Calculated properties

We ran r2SCAN on Ca6N3IBr2 in P-3m1 and found that its volume is 21 Å³ per atom.
We ran rev-vdW-DF2 on Cs2O2Br in C2/m and found that its volume is 33 Å³ per atom.